Calculated properties

| crystal | space group | method | remark | heat of formation [eV/atom] |
|---|---|---|---|---|
| C20H12N4S4 | No. 15 | rVV10 | doubtful: the cell isn't fully relaxed | -0.02 |
| AuRhFe | No. 129 | r2SCAN meta-GGA | doubtful: it includes the strain energy of another functional's geometry | 0.04 |
| V3TlSr4O12 | No. 139 | PBE+U | - | -2.64 |
| Fe2MnMgN | No. 123 | DFT (PBEsol) | - | -0.21 |
| AlTi5ZrAs2 | No. 38 | r2SCAN+SOC | doubtful: it includes the strain energy of another functional's geometry | -0.67 |
| Au4AgGa | Cmmm | optB88-vdW | doubtful: it includes the strain energy of another functional's geometry | -0.05 |
| ordered In0.5Ga0.25Al0.25As | No. 121 | TM | doubtful: it includes the strain energy of another functional's geometry | -0.25 |
| Ti2SiWC4 | No. 156 | r2SCAN meta-GGA | - | -0.12 |